According to HSE06-D3(BJ)//r2SCAN+rVV10 with a CCSD(T) cluster correction, the etch step (*O)3Si(CF3) + HF(g) → (*O)3SiF + CHF3(g) (HF replacing CF3) on low-cristobalite SiO<sub>2</sub>(101) carrying 4.9 single silanol (≡Si–OH) sites per nm² (1.63 nm² supercell) (remark: r2SCAN+rVV10 missed its lab check on barriers) has a forward barrier from the adsorbed state of 2.71 eV, a transition-state energy minus the sum of the isolated reactant energies of 2.05 eV and a reverse barrier from the adsorbed products of 4.20 eV.
At the RPBE//r2SCAN+rVV10 level, the reaction H(g) + Cl* → HCl(g) (abstraction by a radical) at a surface Si atom on biaxially strained Cl-covered Si(001)-(2×1), ε = +3.0% (surface cell area 2.51 nm²) (remark: r2SCAN+rVV10 missed its lab check on barriers) shows an E<sub>a</sub> (relative to the adsorbed state) of 0.17 eV, a ΔE‡ measured from the infinitely separated reactants of 0.25 eV, a reverse barrier from the adsorbed products of 0.90 eV and an energetic span δE, max(E<sub>j</sub> − E<sub>i</sub>) with state j after state i, desorption included of 0.25 eV.